{"formula": "Al diffusion in fcc Rh along the Σ3 (111) symmetric tilt grain boundary with tilt axis [1-10]", "xc": "GGA-PBEsol", "remark": "the same calculation in r2SCAN missed its lab check", "segregation energy, E_seg, with respect to the most stable bulk site in Rh (negative for attraction) [eV]": -0.08}
{"formula": "Ar diffusion along the coincidence interface of Rh(111) with Al-terminated α-Al2O3(0001)", "case": "matched at 3:1 surface cells, rotated by 30°, Al2O3 strained by -2.2% and -2.2%", "xc": "RPBE", "remark": "the same calculation in r2SCAN missed its lab check; an idealized interface; the cell's two interfaces act on each other across the thin layer", "segregation energy, E_seg, with respect to the most stable bulk site in Rh (negative for attraction) [eV]": -2.71}